bct In, (0 0 1) face, 10.8 Å film by PBEsol -> work function Φ 4.1 eV; vs observed: In (I4/mmm): work function 4.1 eV (approximate)
NbS2 [P42/mnm, #136], (1 0 0) face, 12.0 Å film by PBEsol -> work function Φ 5.5 eV
SrBa2Si6 [C2/m, #12], (0 1 0) face, 4.0 Å film by PBEsol -> work function Φ 3.6 eV
Ti2AlN [P63/mmc], (11-20) surface, 6.0 Å film by r²SCAN -> work function Φ 3.3 eV